Computed values

Formula; System; Theory; Remark; C_Q(⁶⁷Zn) [MHz]; Quadrupole asymmetry parameter η
amorphous indium gallium zinc oxide with an atomic ratio of In:Ga:Zn = 1:1:4; "Zn atom (bonded to 3 O; to 4 O without the defect; 3.74 Å from the defect) at interstitial H (charge -1; as a hydroxyl; nearest metals Ga at 2.5 Å, In at 2.5 Å, In at 2.6 Å, In at 2.7 Å and Zn at 2.8 Å)"; r2SCAN; "such values missed their lab check; a learned potential made the glass; it may ionize in a larger cell; metals trap two of the electrons, and in HSE06 such forms are almost never as stable as charge +1; includes a lasting rearrangement of the glass"; 53.2; 0.19